Computed values

Na2SrMg(PO4)2 [C2/c] / r2SCAN shifted to the HSE06 gap / long-wavelength refractive index 1.61 / high-frequency dielectric constant ε<sub>∞</sub> 2.60 / refractive index at a wavelength of 589 nm 1.62 / long-wavelength Δn 0.009 / birefringence Δn at 589 nm 0.009 / Abbe's number 81